Task: estimate the HSE06 result for Ga8Al2N4As5P (Pm, #6) (remark: doubtful: it includes the strain energy of another functional's geometry).
Answer: energy of formation -0.2 eV/atom

Task: estimate the PBEsol result for Ag2TlAsS4 (I222, #23).
Answer: energy of formation -0.1 eV/atom

Q: What does r2SCAN give for intermetallic MnRu5Al10 (I4mm, #107) (remark: doubtful: it includes the strain energy of another functional's geometry)?
A: The energy of formation is -0.7 eV/atom.

Q: What does MACE-MPA-0 (machine-learned potential) give for Ga2AlNAs2 (P3m1, #156)?
A: The energy of formation is -0.2 eV/atom.